Simulation summary

Within r2SCAN meta-GGA, Na₃AgSe₂ [#72] is found to have a volume per atom of 26.0 Å^3/atom. Ca₂Rh₃As₃ [#71] was studied in r2SCAN meta-GGA, where its volume per atom equals 18.7 Å^3/atom. The (110) surface of Er₃Ni₆Si₂ [#229] (slab: large) was studied in RPBE, where its DFT-RPBE adsorption energy E_ads of H equals -1.08 eV. The (131) surface of LaCu4Ag [Cmmm] was studied in r2SCAN meta-GGA, where its surface energy equals 1.18 J/m^2. Ga7AlBi8 [F-43m] was studied in DFT (PBEsol), where its mean surface energy of the equilibrium morphology equals 0.43 J/m^2, its degree of flatness of the equilibrium particle shape equals 1, its elongation ratio of the Wulff shape equals 1, its sphericity of the Wulff shape equals 0.94 and its formation energy of a 5-nanometer particle equals 0.170 eV per atom. CuBe35Se36 [Cm] was studied in HSE06 hybrid DFT, where its calculated energy band gap equals 0.75 eV. Within r2SCAN meta-GGA, LuTa₃O₉ [#4] is found to have a D_calc of 9.06 g/cm^3 and a crystal binding energy relative to isolated atoms of 7.42 eV per atom. Within r2SCAN meta-GGA, the (110) surface of W3Al2GeSi3 [C2] is found to have a surface energy of 2.32 J/m^2. The (10-10) surface of Ti₂SiC MAX phase was studied in r2SCAN meta-GGA, where its workfunction equals 4.10 eV. CuCrF₆ [#148] was studied in r2SCAN+U, where its volume per atom equals 11.1 Å^3/atom. Within r2SCAN+U, Zn4Fe4Rh3VO16 [C2/m] is found to have a calculated energy band gap of 0.83 eV. Within r2SCANh, Sc₁₇Ir₆SbO₃₆ [#1] is found to have a volume per atom of 11.8 Å^3/atom. Sb₂OF₈ [#15] was studied in r2SCAN+rVV10, where its magnetization M equals 0.00 μB/atom. ScPtIn [P-62m] was studied in r2SCAN+rVV10, from the Fermi surface, where its direction-averaged plasma frequency equals 3.72 eV. NbGaGe [Cmcm] was studied in a learned potential, on slabs that it relaxed and DFT didn't, where its Wulff-averaged surface energy from slabs optimized by a machine learning interatomic potential without DFT relaxation equals 1.70 J/m^2, its surface area share of the dominant form in the equilibrium morphology (slabs relaxed by ML potential, not DFT) equals 28 %, its equilibrium crystal shape (ECS) flatness (slabs relaxed by ML potential, not DFT) equals 1.083, its elongation of the equilibrium crystal shape from slabs relaxed with a machine-learned potential rather than DFT equals 1.09 and its Wulff particle sphericity Ψ (surface slabs relaxed by a machine-learning force field, not DFT) equals 0.94. Within r2SCAN meta-GGA, Hg₂CdTe₃ [#9] is found to have a volume per atom of 35.4 Å^3/atom.